crystal & symmetry & case & theory & result \\
\hline
BN & No. 216 & arsenic at the boron position (As$_{\mathrm{B}}$), charge +2 & r2SCAN meta-GGA & on-site force constant of As (in any direction) 54.1 eV/Å² \\
MgO & Fm-3m & As on O's site, charge +1, 2 unpaired electrons & r2SCAN meta-GGA & on-site force constant of As (softest direction) 15.8 eV/Å²; on-site force constant of As (intermediate direction) 15.8 eV/Å²; on-site force constant of As (stiffest direction) 21.3 eV/Å² \\